Calculated properties

## Mg$_{2}$YSbO$_{6}$ (space group R3), +3.6% shear strain between [0001] and [1-100]
GGA-PBEsol results
remark: doubtful
hole mass (harmonic mean over directions): 3.404 m_e

## La$_{4}$SnPbO$_{10}$ (space group P2/m)
LDA results
hole mass (harmonic mean over directions): 1.695 m_e

## PbSnS$_{2}$ (space group Amm2)
HSE results
remark: doubtful
hole mass (harmonic mean over directions): 0.211 m_e

## Cl (space group C2/m)
LDA results
remark: doubtful
hole mass (harmonic mean over directions): 1.087 m_e

## MgPb$_{4}$SSe$_{4}$ (space group I4/m), at 6 GPa
r²SCAN results
hole mass (harmonic mean over directions): 0.184 m_e

## Ga₂SeSTe (space group Cc), sheared by +4.5% between the [010] and [001] axes
mTASK results
hole mass (harmonic mean over directions): 0.660 m_e
median energy of the optical transitions: 6.687 eV

## weberite-type Na$_{2}$NiCrF$_{7}$, -1.5% biaxial strain in the (001) plane, other dimensions held
r²SCAN results
remark: doubtful
hole mass (harmonic mean over directions): 6.969 m_e

## Cd$_{2}$HfTiO$_{6}$ (space group R3), +3% uniaxial strain along [0001], other dimensions held
HSE results
remark: doubtful
hole mass (harmonic mean over directions): 1.707 m_e